Computed values

At the r²SCAN level, MgCu4Sn-type YMgNi₄ shows an electrons per atom (filled shells, Y 4d) of 2.7, a band centre from the Fermi level (filled shells, Y 4d) of -2.53 eV, an electrons per atom (filled shells, Ni 3d) of 8.9 and a band centre from the Fermi level (filled shells, Ni 3d) of -1.78 eV.
At the r²SCAN level, Sc₅CoGa₂ (Pbam, #55) shows an electrons per atom (filled shells, Ga 4p) of 2.8 and a band centre from the Fermi level (filled shells, Ga 4p) of -1.93 eV.
According to r²SCAN, TiTaSnC (P6̄m2, #187) has an electrons per atom (filled shells, Ti 3d) of 2.9, a band centre from the Fermi level (filled shells, Ti 3d) of -2.73 eV, an electrons per atom (filled shells, Ta 5d) of 4.0, a band centre from the Fermi level (filled shells, Ta 5d) of -3.57 eV, an electrons per atom (filled shells, Sn 5s) of 1.4 and a band centre from the Fermi level (filled shells, Sn 5s) of -8.16 eV.
At the r²SCAN level, Nb₄CTe₅ (C2/m, #12) shows an electrons per atom (filled shells, Te 5p) of 4.2 and a band centre from the Fermi level (filled shells, Te 5p) of -3.25 eV.
At the r²SCAN level, Sr₆AgAu₅ (Cmmm, #65) shows an electrons per atom (filled shells, Ag 4d) of 9.9, a band centre from the Fermi level (filled shells, Ag 4d) of -5.06 eV, an electrons per atom (filled shells, Au 5d) of 9.9 and a band centre from the Fermi level (filled shells, Au 5d) of -4.61 eV.
At the r²SCAN level, Ce₂Fe₁₇H₃ (R3̄m, #166) shows an electrons per atom (filled shells, H 1s) of 1.2 and a band centre from the Fermi level (filled shells, H 1s) of -6.64 eV.
At the r²SCAN level, La2AuGe2 (C2/m) shows an electrons per atom (filled shells, Ge 4s) of 1.4, a band centre from the Fermi level (filled shells, Ge 4s) of -8.61 eV, an electrons per atom (filled shells, Ge 4p) of 2.9 and a band centre from the Fermi level (filled shells, Ge 4p) of -2.56 eV.
According to r²SCAN, Ti₃CuC (Pm3̄m, #221) has an electrons per atom (filled shells, Ti 3d) of 2.8, a band centre from the Fermi level (filled shells, Ti 3d) of -1.88 eV, an electrons per atom (filled shells, Cu 3d) of 9.6, a band centre from the Fermi level (filled shells, Cu 3d) of -2.83 eV, an electrons per atom (filled shells, C 2p) of 3.5 and a band centre from the Fermi level (filled shells, C 2p) of -3.66 eV.
According to r2SCAN+rVV10, Y3C (Immm) has an electrons per atom (filled shells, Y 4d) of 1.9, a band centre from the Fermi level (filled shells, Y 4d) of -1.29 eV, an electrons per atom (filled shells, C 2p) of 3.4 and a band centre from the Fermi level (filled shells, C 2p) of -1.98 eV.
At the r²SCAN level, Sc2Zn3Ga4 (Cmce) shows an electrons per atom (filled shells, Sc 3d) of 2.0, a band centre from the Fermi level (filled shells, Sc 3d) of -1.68 eV, an electrons per atom (filled shells, Zn 3d) of 9.9, a band centre from the Fermi level (filled shells, Zn 3d) of -7.91 eV, an electrons per atom (filled shells, Ga 4s) of 1.3 and a band centre from the Fermi level (filled shells, Ga 4s) of -6.73 eV.
According to r²SCAN, Ca₂Ag₃Ga₄Sn (P4̄m2, #115) has an electrons per atom (filled shells, Sn 5s) of 1.3, a band centre from the Fermi level (filled shells, Sn 5s) of -7.91 eV, an electrons per atom (filled shells, Sn 5p) of 2.9 and a band centre from the Fermi level (filled shells, Sn 5p) of -3.67 eV.
According to r²SCAN, CaHf₂TeO₈ (Cmmm, #65) has an electrons per atom (filled shells, Hf 5d) of 1.7, a band centre from the valence band top (filled shells, Hf 5d) of -3.19 eV, an electrons per atom (filled shells, Te 5s) of 0.7, a band centre from the valence band top (filled shells, Te 5s) of -9.60 eV, an electrons per atom (filled shells, Te 5p) of 1.2 and a band centre from the valence band top (filled shells, Te 5p) of -5.72 eV.